1. Li$_2$CaMgCl$_6$ (space group R3): DFT (r2SCAN) average electron effective mass 1.50 mₑ